According to r2SCAN, tetragonal CoSc2 (I4/mmm, no. 139) has an absorptive part of the interband relative permittivity at 0.5 eV of 19, an absorptive part of the interband relative permittivity at 0.75 eV of 26, an absorptive part of the interband relative permittivity at 1 eV of 22, an absorptive part of the interband relative permittivity at 1.25 eV of 20, an absorptive part of the interband relative permittivity at 1.5 eV of 23 and an absorptive part of the interband relative permittivity at 2 eV of 19.

At the r2SCAN level, VNi6Al (P4/mmm) shows an absorptive part of the interband relative permittivity at 0.5 eV of 30, an absorptive part of the interband relative permittivity at 0.75 eV of 70, an absorptive part of the interband relative permittivity at 1 eV of 61, an absorptive part of the interband relative permittivity at 1.25 eV of 59, an absorptive part of the interband relative permittivity at 1.5 eV of 64 and an absorptive part of the interband relative permittivity at 2 eV of 36.